First-principles data

FeTaO4 in P21/c by PET-OMat-S (machine-learned potential) (remark: without LO-TO splitting) => highest optical phonon frequency at Γ 834 cm^-1
Ge2S3Se in P3m1 by PBE+D3(BJ) => cell volume per atom 20.0 Å3/atom
Rh2O3(II)-type In2O3 by revTPSS (remark: doubtful) => hole effective mass (harmonic mean over directions) 2.079 m0
CNNbZr in P4mm, P4mm ordered phase, 17% dissimilar pairs by GGA-PBE => cell volume per atom 11.8 Å3/atom